Simulation summary

When a Zn atom (bonded to 4 O at 1.93 to 2.02 Å) (the higher in coupling of 2 such) in low-density amorphous InGaZnO4 (5.24 g/cm³) (defect-free, melt-quenched sample 8) is calculated with r²SCAN (remark: such values missed their lab check; a learned potential made the glass), the C_Q(⁶⁷Zn) is -16.8 MHz and the ηQ is 0.80.
We ran GGA-PBEsol on interstitial C at the asymmetric 35.4° grain boundary (1 -4 1)/(-11 -4 5) (Σ27) in fcc Cu (site ranked 3 of 65 from the most stable by a learned potential, 1.23 solute atoms per nm²) (remark: not checked against measurements) and found that its solute energy relative to that at its most favourable site in bulk Cu (negative values indicate a segregation tendency) is -0.88 eV.
When a Zn atom (neighbours O at 1.85, 1.94, 1.99 and 2.28 Å; nearest metal Zn at 2.78 Å; 2.86 Å from the defect) at an O vacancy (charge +2; the missing O was bonded to 1 In, 1 Ga and 2 Zn; nearest metals Zn at 2.6 Å, Zn at 2.9 Å, Ga at 3.1 Å, In at 3.1 Å and In at 3.4 Å) in amorphous 3:1:2 indium-gallium-zinc oxide is calculated with r2SCAN ΔSCF (remark: not checked against measurements; a learned potential made the glass; includes a lasting rearrangement of the glass; without the cell's charged background, about 0.2 eV higher per unit of positive charge), the Zn 2p core-level binding energy shift relative to the Zn average in the defect-free film is 0.48 eV.
When the reaction SiH4 → SiH3* + H* (opening one of the surface's Si-Si bonds) on Si(100)-(2×1), with one H on each dimer atom (1.18 nm² cell, gas at 10 Pa) is calculated with transition-state theory on optB88-vdW//r2SCAN+rVV10 (remark: r2SCAN+rVV10 missed its lab check on sticking probabilities), the common logarithm of the net per-site reaction rate in s⁻¹ at 150 °C, competition from other reactions ignored is -21.8, the common logarithm of the net per-site reaction rate in s⁻¹ at 250 °C, competition from other reactions ignored is -17.1, the common logarithm of the net per-site reaction rate in s⁻¹ at 350 °C, competition from other reactions ignored is -13.9 and the common logarithm of the net per-site reaction rate in s⁻¹ at 450 °C, competition from other reactions ignored is -11.6.
We ran DD-r2SCAN on a nearest-neighbor N_i–O_i pair in 4H-carborundum (minimum-energy configuration at every charge state) (remark: not checked against measurements) and found that its V_rel (q = +2, EF = VBM) is 17.0 Å3, its trace of the relaxation volume tensor for q = +2, EF at the CBM is 18.0 Å3, its formation energy shift per percent of tensile biaxial (001) strain, q = +2, at EF = EV is -307 meV/%, its strain derivative of the defect formation energy for uniaxial stress along [100] (tensile strain positive), charge state +2, EF at the VBM, minimum over defect orientations is -162 meV/% and its max. dE_f/dε over orientations (uniaxial stress ∥ [100], tensile ε > 0, q = +2, EF = E_VBM) is -44 meV/%.
When gaseous Al(C2H5)I2 (10 Pa in 100 Pa N2) is calculated with unimolecular rate theory on PBE0-D3(BJ) (remark: the same calculation in ωB97M-V missed its lab check on main-group rates), the log10(k_tot/s⁻¹) for one-step unimolecular decomposition at 100 °C is -7.7, the log10(k_tot/s⁻¹) for one-step unimolecular decomposition at 200 °C is -3.4, the log10(k_tot/s⁻¹) for one-step unimolecular decomposition at 300 °C is -0.6, the log10(k_tot/s⁻¹) for one-step unimolecular decomposition at 400 °C is 1.4 and the temperature at which the total single-step unimolecular decomposition rate constant reaches 0.01 s⁻¹ is 245 °C.
We ran rev-vdW-DF2 on acetylacetone (enol) adsorbed on bare cubic TaN(100), distorted (molecular adsorbate, areal density 0.65 nm⁻²) (remark: the thin slab distorts; the surface is metastable, as it has a lower form; at best metastable, as a reacted form is lower in r2SCAN+rVV10) and found that its shortest adsorbate–surface O–Ta distance is 2.10 Å.
We ran r2SCAN+rVV10 on a top In atom (originally bonded to 6 F) carrying 3 CH3 (the surface has 3 F fewer) on InF3(01-12) (in-plane supercell area: 1.17 nm2) (remark: a state may be metastable) and found that its Bader charge on In is 1.56 e, its overall QTAIM (Bader) charge of the ligands is -0.76 e, its outward movement of the In atom is 1.48 Å, its d_min(In–surface) is 2.26 Å and its remaining surface coordination of the In atom, ligands excluded is 2.
We ran binary-encounter-Bethe (BEB) theory on Hartree-Fock orbitals with an ωB97M-V threshold on gaseous Ta(NtBu)(OH)2 (name: (tert-butylimido)dihydroxotantalum) (remark: not checked against measurements; Hartree-Fock's electronic state may differ from DFT's) and found that its peak value of the total electron ionisation cross-section Q_ion is 20.6 Å² and its electron energy E_max at peak ionization cross section is 78 eV.
We ran ωB97M-V//ωB97X-D3(BJ) on the gas-phase dissociation OsF⁺ → Os + F⁺ (remark: not checked against measurements; includes a large, rough spin-orbit shift) and found that its D(0 K) is 12.88 eV.
When the initial uptake of bis(ethylcyclopentadienyl)ruthenium after the inhibitor tris(dimethylamino)(methyl)silane (100 Pa; a layer with a one-molecule gap in each cell wherever it stays, which leaves SiOCH with none) on clean Cu(111) vs. methylated amorphous SiO2 as a proxy for SiOCH, with Si-CH3 and OH densities of 2.8 and 1.4 nm⁻² (precursor partial pressure 10 Pa) is calculated with transition-state theory on rev-vdW-DF2//r2SCAN+rVV10 (no better than guessing on published processes) (remark: this method missed its lab check on sticking probabilities; first steps on ideal surfaces, not a film's selectivity; one patch of a glass that a learned potential made; the limits are for a further step that takes 1 s or no time; the slab may have a lower form; this approach missed its lab check on selectivity; uptake on Cu(111) may be too high; uptake on SiOCH may be too high), the lower bound on the base-10 logarithm of the uptake rate on Cu(111) relative to SiOCH at 150 °C is 12.1, the lower bound on the base-10 logarithm of the uptake rate on Cu(111) relative to SiOCH at 250 °C is 11.2, the lower bound on the base-10 logarithm of the uptake rate on Cu(111) relative to SiOCH at 350 °C is 8.9, the orders of magnitude by which uptake on Cu(111) is faster than on SiOCH at 150 °C, upper limit is 17.2, the orders of magnitude by which uptake on Cu(111) is faster than on SiOCH at 250 °C, upper limit is 13.0 and the orders of magnitude by which uptake on Cu(111) is faster than on SiOCH at 350 °C, upper limit is 10.4.
We ran HSE06//r2SCAN+rVV10 on the reaction O(surface) + Cl2(g) → 2 Cl(surface) + 1/2 O2(g) on clean rutile SnO2(110) surface after O → 2 Cl exchange at 7.0 O sites per nm² (in-plane supercell area: 1.29 nm2) (remark: not checked against measurements; a rebuilt layer, which a real surface needn't reach; sensitive to the slab's thickness) and found that its ΔEr averaged over coverage from 0 to this value is -0.04 eV.
We ran LDA on m-phase ZrO2 (P21/c) containing gallium at 6.25% and niobium at 6.25% of all cations (zero external stress, random alloy modelled by one Zr28Ga2Nb2O64 SQS) (remark: not checked against measurements) and found that its ΔE relative to the polar Pca2_1 phase is -35.7 meV per formula unit.
When a slab model of the orthorhombic Pca21 Hf0.5Zr0.5O2 (100) surface (free-standing, 6 cation layers) (polar c axis, layer-by-layer Hf/Zr ordering, 2 adsorbed H2O per face per 26 Å² surface unit cell) is calculated with r2SCAN+rVV10 (remark: not checked against measurements; sensitive to the arrangement of H; the k-mesh can miss a band edge), the depth of the bulk conduction band minimum below the vacuum level of the positive polar face is 1.60 eV and the electron affinity from the bulk CBM at the negative polar surface is 1.51 eV.
When gaseous CFClI2 (name: chlorofluorodiiodomethane) is calculated with PBE0-D3(BJ)//ωB97X-D3(BJ), the vertical ionization energy is 9.27 eV.
When the Ta_Ru defect 4.2 Å below the Ru(0001) surface is calculated with BEEF-vdW on rescaled rev-vdW-DF2 geometries (remark: the same calculation in rev-vdW-DF2 missed its lab check on pure metals), the E_sub (Ta replacing Ru, solid Ta and Ru as references) is -0.68 eV.
We ran r2SCAN + T-matrix and Boltzmann transport on the point defect Na_i in alpha-aluminium oxide [R-3c] (direction-averaged, q = +1, n_def = 1e20 cm⁻³, carrier-phonon scattering not included) (remark: this method missed its lab check on dopants that give free carriers; the defect's scattering is probably a little low) and found that its lattice contribution to thermal conductivity at 300 K including boundary scattering with Lb = 20 nm is 11.4 W m⁻¹ K⁻¹, its lattice contribution to thermal conductivity at 300 K including boundary scattering with Lb = 100 nm is 18.9 W m⁻¹ K⁻¹ and its lattice contribution to thermal conductivity at 300 K including boundary scattering with Lb = 1000 nm is 28.5 W m⁻¹ K⁻¹.
When isopropoxodimethylaluminium adsorbed on a full inhibitor layer of (dimethylamino)trimethylsilane (bound by SiMe3(NMe2) + H* → SiC3H9* + C2H7N; 2.8 per nm²), less one molecule per cell, on amorphous SiO2 with 4.1 OH/nm² (10 Pa gas pressure, 1.45 nm² cell) is calculated with transition-state theory on r2SCAN+rVV10 (remark: not checked against measurements; one patch of a glass that a learned potential made; the slab has a lower form; with estimated vibrations), the log10(equilibrium coverage) of the molecularly adsorbed species at 250 °C, as a fraction of sites and with reactions neglected is -5.2.
We ran r2SCAN+rVV10 on MoF6 adsorbed on W(110) (clean surface) (1.13 nm² periodic slab model) and found that its change in the surface-normal dipole moment per cell on adsorption, positive if its positive end is on the vacuum side is -0.63 e Å, its adsorbate-induced work function shift is 1.02 eV, its ZPE correction to the adsorption energy is -0.02 eV and its ΔS_ads^harm at 250 °C, 1 bar is -160 J/(mol K).
We ran r2SCAN ΔSCF on HSE06 geometries on a Si atom (bonded to 3 O at 1.60 to 1.63 Å and 1 Se at 2.22 Å; bonded to the added Se; 2.2 Å into the amorphous SiO2 from the interface) at an N dangling bond (backed by two Si) with Se in place of the N (charge 0; 2.1 Å into the amorphous SiO2 from the interface) in a stack of nitrided SiO2 film on the Si(001) substrate (remark: atoms' shifts narrowly missed their lab check; one small model of the interface; the frozen core made Si's shifts 12% too large in test molecules) and found that its Si 2p core-level shift relative to the same atom in the defect-free structure is -0.06 eV.
We ran r²SCAN on ZrSi2-type hafnium disilicide (remark: not checked against measurements) and found that its percentage Hf s character of the projected density of states at the Fermi level is 1 %, its Hf p-state weight in the summed PDOS at EF is 1 %, its Hf d contribution to the projected density of states at the Fermi level is 54 %, its percentage Si s character of the projected density of states at the Fermi level is 6 %, its Si p-state weight in the summed PDOS at EF is 33 % and its Si d contribution to the projected density of states at the Fermi level is 4 %.
We ran r2SCAN-D4//ωB97X-D3(BJ) on CrO2Cl(NH2)(g) dissociating to CrO2Cl(g) and NH2(g) (remark: not checked against measurements; the double hybrid and the other functionals disagree) and found that its bond dissociation energy (BDE) at 0 K is 3.16 eV.
When N substituting for one Si atom at a depth of 3.0 Å in Co/Si-terminated CoSi(100) (relaxed N position: off-site) is calculated with rev-vdW-DF2 (remark: run without spin, though it may be magnetic), the N height above the topmost atoms of the clean surface is -1.93 Å, the Δr(N) relative to the lattice site is 1.40 Å, the d_min(N–Co) is 1.81 Å, the d_min(N–Si) is 1.83 Å, the q_Bader(N) is -1.30 e and the maximum displacement of the host atoms is 0.38 Å.
We ran r²SCAN on the coincidence interface of Pnma NiSi(010) with Ta-terminated WC-type TaN(0001) (commensurate 5:19 interface supercell, rotated 7.4°, TaN strained 3.5%/-3%) (remark: this method missed its lab check; an idealized interface; the partner is strained, as a thick film wouldn't be; a lower structure may exist) and found that its interfacial adhesion energy is 4.51 J/m^2 and its W_sep, each face keeping its interfacial atoms is 4.55 J/m^2.